Computed values

Compound & Symmetry & Functional & Density of states within about 0.2 eV of the Fermi level [states/eV per atom] & Spin polarisation near the Fermi level [%] & Largest spin moment on one atom [μB] \\
\hline
CdMn$_2$NiSb$_2$ & R3m, #160 & DFT-PBEsol & 0.542 & -14.78 & 3.841 \\